Relaxed structures from a DFT study of Be on Al's site at the Al core of the 30° Shockley partial in AlAs (F-43m)

They can include metastable forms and reference structures, such as a clean host or a free molecule. Learned potentials proposed many of the starting structures, and made any amorphous part.

The defect in the dipole's cell (Al287As288Be, charge -1), relaxed in r2SCAN:
576
Lattice="21.4726 -19.6914 0.9582 20.3661 19.6914 -0.876 0 0 16.0645" pbc="T T T"
As 12.513 9.423 -0.377
Al 14.851 10.235 -0.254
Al 28.777 10.224 -0.313
As 17.219 6.143 -0.205
As 24.192 6.129 -0.176
Al 26.514 6.934 -0.231
Al 19.547 6.951 -0.173
As 19.516 9.41 -0.186
As 26.469 9.396 -0.235
Al 21.839 10.221 -0.182
As 14.876 12.697 -0.229
Al 17.21 13.514 -0.153
Al 24.151 13.495 -0.177
Al 17.29 3.688 -0.139
Al 24.271 3.669 -0.119
As 21.836 12.681 -0.146
As 17.274 15.972 -0.064
As 24.171 15.957 -0.1
Al 15.239 0.417 0.038
Al 22.072 0.4 0.028
Al 19.605 16.807 -0.041
As 12.994 -0.46 0.126
Al 26.917 -2.842 0.222
Al 13.015 -2.926 0.281
As 29.341 -6.948 0.382
As 31.691 -3.593 0.368
Al 10.744 -6.314 0.466
Al 31.67 -6.073 0.473
As 10.778 -3.899 0.471
As 8.402 -7.021 0.594
Al 6.103 -2.903 0.711
Al 34.042 -2.803 0.826
As 6.149 -0.428 0.851
Al 3.909 0.444 0.958
As 41.276 -0.421 1.065
Al 38.972 0.413 1.128
As 34.199 -0.364 1.223
As 4.234 2.888 1.207
Al 6.594 3.689 1.273
As 6.653 6.15 1.373
As 32.156 3.06 1.505
Al 34.474 3.734 1.466
As 34.576 6.19 1.507
Al 8.998 6.94 1.554
Al 29.985 6.967 1.609
Al 11.346 10.272 1.609
As 11.44 2.821 1.665
As 13.707 6.142 1.708
As 29.942 9.428 1.67
As 9.597 -0.615 1.757
Al 13.765 3.683 1.784
Al 27.77 3.665 1.779
As 20.711 6.133 1.843
As 27.675 6.134 1.768
Al 23.033 6.943 1.831
Al 16.041 6.957 1.79
As 16.023 9.417 1.766
As 22.996 9.403 1.822
Al 18.353 10.23 1.82
Al 25.314 10.211 1.78
As 25.3 12.671 1.814
As 30.089 -0.42 1.913
As 18.461 2.862 1.892
As 25.444 2.863 1.888
Al 20.784 3.675 1.903
As 18.365 12.69 1.856
Al 20.689 13.509 1.873
Al 23.058 16.803 1.936
As 23.261 -0.419 2.037
Al 25.571 0.409 1.998
As 20.739 15.97 1.959
As 16.306 -0.415 2.101
Al 11.786 0.405 2.054
Al 18.611 0.409 2.054
As 18.753 -16.816 2.207
Al 21.065 -15.987 2.17
As 21.14 -13.526 2.247
Al 21.137 -6.148 2.25
As 21.081 -3.691 2.18
Al 16.438 -2.873 2.21
Al 23.4 -2.872 2.181
Al 16.509 -12.698 2.306
Al 23.461 -12.706 2.255
As 16.527 -10.239 2.332
As 23.489 -10.245 2.282
Al 18.838 -9.424 2.286
Al 25.816 -9.427 2.325
As 18.821 -6.965 2.268
As 25.812 -6.967 2.296
As 14.139 -3.709 2.308
As 28.101 -3.683 2.269
Al 30.424 -2.812 2.303
Al 32.202 0.745 2.27
Al 14.178 -6.171 2.35
Al 28.14 -6.139 2.365
Al 9.565 -3.018 2.397
As 30.495 -10.274 2.468
Al 11.89 -9.464 2.46
As 11.879 -7.01 2.497
As 32.839 -6.942 2.512
Al 7.243 -6.212 2.612
Al 35.183 -6.151 2.727
As 7.255 -3.758 2.669
Al 7.5 0.415 2.737
As 35.238 -3.692 2.813
Al 37.59 -2.88 2.91
As 2.841 -0.423 2.975
Al 0.547 0.42 3.033
As 37.81 -0.426 3.113
Al 35.502 0.381 3.21
As 7.818 2.826 3.266
As 35.641 2.861 3.431
Al 33.424 6.984 3.532
Al 10.187 3.595 3.606
Al 31.169 3.806 3.613
As 10.181 6.079 3.591
As 12.513 9.42 3.64
As 31.098 6.247 3.652
Al 12.511 6.945 3.694
Al 28.787 10.229 3.689
As 14.945 2.858 3.832
As 28.896 2.864 3.815
As 17.213 6.135 3.812
As 24.198 6.134 3.837
Al 19.543 6.948 3.844
Al 26.516 6.947 3.771
As 19.517 9.408 3.83
As 26.475 9.409 3.778
Al 14.848 10.239 3.763
Al 21.841 10.224 3.834
As 14.868 12.703 3.79
Al 24.166 13.506 3.839
As 21.958 2.859 3.918
Al 17.28 3.676 3.882
Al 24.275 3.675 3.885
As 21.848 12.687 3.869
Al 17.202 13.514 3.866
As 24.218 15.973 3.914
As 26.693 -0.418 4.043
Al 22.1 0.404 4.033
Al 29.001 0.392 3.954
As 17.256 15.974 3.961
Al 19.586 16.805 3.979
As 19.798 -0.418 4.054
Al 15.085 0.41 4.076
As 22.219 -16.81 4.172
Al 17.578 -15.997 4.225
Al 24.547 -15.981 4.181
As 17.608 -3.696 4.214
As 24.576 -3.695 4.212
Al 19.916 -2.873 4.179
Al 26.901 -2.862 4.244
As 12.747 -0.428 4.191
As 17.662 -13.531 4.299
As 24.625 -13.521 4.266
Al 19.974 -12.709 4.262
Al 26.957 -12.705 4.33
As 19.998 -10.246 4.291
As 26.995 -10.24 4.346
Al 22.317 -9.427 4.287
As 15.353 -6.977 4.343
As 22.305 -6.967 4.267
Al 17.66 -6.154 4.278
Al 24.63 -6.151 4.29
Al 12.957 -2.885 4.301
As 13.067 -10.259 4.44
Al 15.369 -9.434 4.351
As 29.345 -6.944 4.397
As 31.706 -3.585 4.379
Al 29.33 -9.418 4.451
Al 10.689 -6.155 4.488
Al 31.675 -6.07 4.486
As 10.645 -3.66 4.501
As 8.396 -7.003 4.606
Al 6.175 -2.901 4.723
Al 34.082 -2.843 4.828
As 6.436 -0.433 4.817
Al 4.093 0.413 4.944
Al 32.282 0.689 4.864
As 41.208 -0.421 5.094
Al 38.908 0.415 5.164
As 4.264 2.871 5.214
As 34.413 -0.438 5.256
Al 6.611 3.679 5.272
As 6.662 6.143 5.377
Al 34.56 3.752 5.474
As 34.59 6.202 5.529
As 32.271 3.013 5.641
Al 9.003 6.94 5.563
Al 11.346 10.274 5.624
As 11.396 2.791 5.706
As 13.695 6.123 5.729
Al 29.957 7.005 5.676
As 29.936 9.454 5.694
Al 13.742 3.657 5.81
Al 27.728 3.681 5.807
As 27.661 6.143 5.781
Al 16.033 6.947 5.806
Al 23.035 6.942 5.845
As 16.019 9.41 5.78
As 22.995 9.401 5.838
Al 18.351 10.226 5.835
Al 25.313 10.207 5.797
As 25.296 12.665 5.835
As 18.468 2.863 5.905
As 25.419 2.86 5.906
Al 20.789 3.675 5.916
As 20.713 6.133 5.857
As 18.367 12.686 5.868
Al 20.691 13.508 5.884
Al 23.064 16.808 5.937
As 30.284 -0.355 5.955
Al 18.626 0.409 6.037
Al 25.538 0.404 6.034
As 20.745 15.97 5.965
As 16.327 -0.42 6.054
As 23.236 -0.423 6.066
As 18.734 -16.814 6.221
Al 21.052 -15.986 6.186
As 21.077 -3.692 6.203
Al 16.439 -2.877 6.209
Al 23.395 -2.875 6.202
As 21.135 -13.524 6.263
Al 16.526 -12.69 6.323
Al 23.456 -12.699 6.272
As 23.49 -10.238 6.298
Al 18.841 -9.422 6.305
Al 25.818 -9.42 6.343
As 18.82 -6.963 6.291
As 25.82 -6.958 6.312
Al 21.136 -6.149 6.27
As 14.141 -3.715 6.286
As 28.125 -3.663 6.282
Al 30.454 -2.782 6.315
Al 11.656 0.39 6.273
As 16.53 -10.233 6.354
Al 11.894 -9.463 6.446
As 11.882 -7.012 6.443
Al 14.184 -6.175 6.35
Al 28.151 -6.126 6.381
As 30.496 -10.274 6.481
As 32.836 -6.941 6.53
Al 7.239 -6.226 6.639
Al 9.537 -3.015 6.634
As 7.232 -3.776 6.722
Al 35.179 -6.15 6.755
As 35.224 -3.69 6.858
Al 37.575 -2.874 6.938
As 2.868 -0.415 6.919
Al 0.567 0.421 7.001
Al 7.367 0.44 6.96
As 37.76 -0.416 7.173
As 9.54 -0.607 7.256
Al 35.454 0.437 7.304
As 7.779 2.861 7.303
As 35.657 2.894 7.474
Al 10.165 3.613 7.636
As 10.173 6.091 7.609
Al 33.425 6.998 7.556
Al 31.127 3.761 7.667
As 31.109 6.213 7.668
Al 12.508 6.948 7.71
As 12.513 9.422 7.655
Al 28.774 10.226 7.719
As 14.969 2.861 7.844
As 28.858 2.886 7.83
As 17.219 6.143 7.827
Al 26.507 6.938 7.801
As 19.516 9.409 7.846
As 26.467 9.398 7.797
Al 14.851 10.235 7.779
As 14.876 12.697 7.805
Al 29.043 0.438 7.914
As 21.951 2.856 7.939
Al 17.291 3.688 7.894
Al 24.267 3.672 7.914
As 24.19 6.13 7.856
Al 19.547 6.951 7.86
Al 21.839 10.221 7.85
As 21.836 12.681 7.886
Al 17.21 13.513 7.879
Al 24.151 13.495 7.856
As 24.171 15.956 7.933
As 26.735 -0.408 8.034
As 17.273 15.972 7.969
Al 19.605 16.807 7.991
As 19.761 -0.415 8.078
Al 15.24 0.417 8.07
Al 22.073 0.4 8.06
As 22.222 -16.81 8.178
Al 24.553 -15.984 8.184
As 17.59 -3.69 8.232
As 24.586 -3.689 8.226
Al 19.902 -2.871 8.197
As 12.994 -0.46 8.159
Al 17.598 -15.99 8.255
As 17.667 -13.525 8.32
As 24.627 -13.524 8.273
Al 19.978 -12.706 8.282
Al 26.962 -12.716 8.339
As 20.003 -10.243 8.308
Al 22.321 -9.425 8.305
As 22.311 -6.965 8.283
Al 17.649 -6.15 8.296
Al 24.635 -6.146 8.305
Al 13.015 -2.926 8.313
Al 26.912 -2.856 8.255
As 26.995 -10.248 8.36
Al 15.361 -9.428 8.37
As 15.337 -6.968 8.363
As 29.341 -6.949 8.415
As 31.691 -3.593 8.402
As 13.048 -10.234 8.459
Al 29.329 -9.423 8.466
Al 10.745 -6.314 8.498
Al 31.67 -6.074 8.505
As 10.779 -3.899 8.503
As 8.402 -7.019 8.626
Al 6.103 -2.904 8.743
Al 34.044 -2.809 8.861
As 6.15 -0.429 8.883
Al 3.91 0.444 8.99
As 41.275 -0.421 9.097
Al 38.971 0.412 9.162
As 4.234 2.888 9.239
As 34.202 -0.368 9.262
Al 6.593 3.689 9.305
As 6.652 6.15 9.405
Al 34.537 3.746 9.514
As 34.581 6.198 9.548
Al 8.998 6.94 9.586
Al 11.346 10.272 9.641
As 11.441 2.821 9.697
As 32.229 3.036 9.681
As 13.707 6.142 9.741
Al 29.963 6.996 9.701
As 29.939 9.447 9.711
As 9.597 -0.615 9.79
Al 13.765 3.682 9.816
As 27.666 6.139 9.804
Al 16.041 6.957 9.822
As 16.023 9.417 9.799
Al 25.314 10.212 9.816
As 25.301 12.671 9.847
As 18.463 2.863 9.925
As 25.427 2.859 9.928
Al 20.786 3.676 9.938
Al 27.738 3.676 9.869
As 20.711 6.133 9.876
Al 23.033 6.943 9.867
As 22.996 9.403 9.855
Al 18.353 10.23 9.852
As 18.365 12.69 9.889
Al 20.689 13.509 9.905
As 30.087 -0.423 9.958
Al 25.571 0.404 10.039
As 20.74 15.97 9.992
Al 23.059 16.803 9.968
As 16.306 -0.414 10.133
As 23.26 -0.42 10.07
Al 11.787 0.405 10.086
Al 18.612 0.41 10.086
As 18.749 -16.816 10.245
Al 21.063 -15.988 10.204
As 21.081 -3.691 10.212
Al 16.438 -2.872 10.243
Al 23.399 -2.873 10.215
As 21.139 -13.527 10.28
Al 16.52 -12.694 10.342
Al 23.461 -12.707 10.288
As 23.489 -10.246 10.315
Al 18.84 -9.423 10.319
As 18.822 -6.964 10.301
As 25.811 -6.968 10.328
Al 21.138 -6.148 10.283
As 14.14 -3.707 10.341
As 28.099 -3.685 10.304
Al 30.423 -2.821 10.34
As 16.529 -10.236 10.366
Al 25.816 -9.428 10.358
Al 14.18 -6.169 10.384
Al 28.14 -6.141 10.399
Al 9.565 -3.018 10.43
Al 32.212 0.69 10.364
As 30.495 -10.274 10.5
Al 11.894 -9.459 10.501
As 11.88 -7.007 10.53
As 32.839 -6.942 10.545
Al 7.244 -6.214 10.648
As 7.255 -3.759 10.702
Al 35.183 -6.15 10.761
Al 7.5 0.415 10.769
As 35.236 -3.691 10.85
Al 37.589 -2.88 10.943
As 2.841 -0.423 11.007
As 37.811 -0.427 11.148
Al 0.547 0.42 11.065
Al 35.506 0.382 11.252
As 7.818 2.826 11.298
As 35.643 2.86 11.493
Al 10.187 3.595 11.638
As 10.181 6.079 11.623
Al 33.424 6.983 11.584
As 31.099 6.246 11.706
Al 12.511 6.945 11.726
As 12.513 9.42 11.673
Al 28.787 10.228 11.741
Al 31.171 3.805 11.772
As 17.214 6.135 11.845
Al 26.516 6.948 11.823
As 26.474 9.409 11.813
Al 14.848 10.239 11.796
As 14.868 12.703 11.823
As 14.945 2.858 11.864
As 28.895 2.863 11.866
Al 17.28 3.676 11.914
Al 24.276 3.674 11.937
As 24.198 6.133 11.872
Al 19.543 6.948 11.877
As 19.517 9.408 11.862
Al 21.841 10.224 11.867
As 21.848 12.687 11.901
Al 17.202 13.514 11.899
Al 24.166 13.506 11.872
As 24.218 15.973 11.946
Al 29.002 0.391 12.006
As 21.959 2.859 11.955
As 17.257 15.973 11.994
Al 19.587 16.805 12.011
As 19.798 -0.418 12.087
As 26.693 -0.418 12.082
Al 15.085 0.409 12.109
Al 22.101 0.404 12.069
As 22.219 -16.81 12.204
Al 24.548 -15.982 12.213
As 17.608 -3.696 12.246
As 24.576 -3.695 12.245
Al 19.916 -2.873 12.213
As 12.747 -0.428 12.223
Al 17.579 -15.998 12.27
As 17.662 -13.531 12.336
As 24.625 -13.522 12.299
Al 19.974 -12.709 12.296
As 19.998 -10.246 12.325
Al 22.317 -9.427 12.32
As 22.305 -6.967 12.299
Al 17.66 -6.154 12.311
Al 24.63 -6.151 12.323
Al 12.957 -2.885 12.334
Al 26.9 -2.862 12.28
Al 26.957 -12.705 12.362
As 26.995 -10.24 12.379
Al 15.369 -9.435 12.387
As 15.353 -6.977 12.376
As 29.345 -6.944 12.431
As 31.704 -3.585 12.415
As 13.067 -10.259 12.477
Al 29.33 -9.418 12.484
Al 10.689 -6.155 12.524
Al 31.675 -6.069 12.52
As 10.645 -3.66 12.534
As 8.396 -7.003 12.643
Al 6.175 -2.901 12.755
As 6.436 -0.433 12.849
Al 34.078 -2.832 12.863
Al 4.093 0.413 12.976
Al 32.276 0.748 12.961
As 41.211 -0.422 13.126
Al 38.912 0.415 13.198
As 4.265 2.871 13.246
As 34.404 -0.428 13.293
Al 6.612 3.679 13.304
As 6.662 6.143 13.41
Al 34.494 3.736 13.527
As 34.583 6.192 13.572
Al 9.003 6.94 13.595
As 11.396 2.791 13.738
As 29.94 9.435 13.736
Al 11.346 10.274 13.656
As 32.208 3.038 13.821
Al 13.741 3.657 13.842
As 13.695 6.123 13.761
As 27.668 6.138 13.817
Al 16.032 6.947 13.838
Al 29.98 6.976 13.767
As 16.019 9.409 13.812
Al 25.313 10.207 13.833
As 18.467 2.862 13.937
As 25.438 2.863 13.947
Al 27.763 3.672 13.896
As 20.713 6.132 13.89
Al 23.035 6.941 13.881
As 22.995 9.401 13.871
Al 18.351 10.226 13.867
As 18.367 12.686 13.9
As 25.295 12.666 13.868
Al 20.691 13.508 13.917
As 30.282 -0.354 14.001
Al 20.788 3.675 13.951
As 20.745 15.97 13.997
Al 23.064 16.808 13.969
As 16.326 -0.421 14.086
As 23.238 -0.422 14.1
Al 18.625 0.408 14.069
Al 25.54 0.409 14.074
Al 21.054 -15.985 14.22
As 21.078 -3.692 14.236
Al 16.438 -2.878 14.242
Al 23.396 -2.874 14.236
As 18.739 -16.814 14.259
As 21.135 -13.524 14.297
Al 23.456 -12.699 14.305
As 23.49 -10.238 14.331
Al 18.838 -9.424 14.339
As 18.819 -6.965 14.323
As 25.82 -6.958 14.345
Al 21.136 -6.149 14.303
As 14.141 -3.716 14.319
As 28.124 -3.663 14.316
Al 11.656 0.391 14.305
Al 16.514 -12.697 14.359
As 16.528 -10.237 14.388
Al 25.818 -9.42 14.376
Al 14.182 -6.177 14.384
Al 28.15 -6.124 14.414
Al 30.451 -2.776 14.35
As 30.497 -10.274 14.514
Al 11.89 -9.467 14.487
As 11.882 -7.015 14.477
As 32.836 -6.941 14.562
Al 7.238 -6.224 14.674
Al 9.537 -3.014 14.667
Al 35.178 -6.147 14.786
As 7.232 -3.774 14.756
As 35.223 -3.687 14.889
Al 37.575 -2.872 14.97
As 2.869 -0.415 14.952
Al 0.568 0.421 15.034
Al 7.367 0.44 14.992
As 37.763 -0.416 15.205
As 9.54 -0.606 15.289
Al 35.458 0.444 15.336
As 7.779 2.861 15.336
As 35.651 2.898 15.507
As 10.173 6.091 15.642
Al 33.369 6.964 15.59
Al 10.165 3.613 15.668
Be 31.113 3.764 15.713
As 31.112 6.056 15.701
Al 12.508 6.948 15.742
Al 29.05 0.5 15.946
As 14.967 2.861 15.877
As 29 2.942 15.862
As 21.952 2.856 15.971
As 19.76 -0.416 16.111
As 26.75 -0.393 16.066
As 22.225 -16.81 16.211
Al 24.555 -15.984 16.216
Al 19.9 -2.872 16.229
Al 17.588 -15.99 16.287
As 24.627 -13.524 16.305
Al 19.976 -12.706 16.314
As 20.003 -10.243 16.341
Al 22.321 -9.423 16.337
As 22.313 -6.963 16.315
Al 17.646 -6.154 16.329
Al 24.637 -6.142 16.337
As 17.589 -3.693 16.264
As 24.591 -3.683 16.259
As 17.666 -13.526 16.352
Al 26.962 -12.715 16.372
As 26.995 -10.248 16.392
Al 15.349 -9.44 16.403
As 15.334 -6.976 16.395
As 13.04 -10.256 16.492
Al 29.329 -9.423 16.498
